Computed values

According to r²SCAN on r²SCAN+rVV10 geometries, a slab model of the monoclinic Hf0.5Zr0.5O2 (-111) surface (P21/c, free-standing, 6 cation layers) (alternating Hf/Zr cation planes, unpassivated, 2 Nd_Hf + 1 V_O per 44 Å² surface cell, dopants in the subsurface (second) cation layer) (remark: not checked against measurements; includes a move of the O vacancy to the surface) has a solution energy (taking up hexagonal Nd2O3 and giving off monoclinic HfO2) of 0.446 eV per Nd and a change on doping in the vacuum-level step (face near the dopants minus far face) of -0.15 eV.